HSE06 run on Ca3Al2Si2Te2 (No. 166) finished: net magnetic moment = 0.0 μB/atom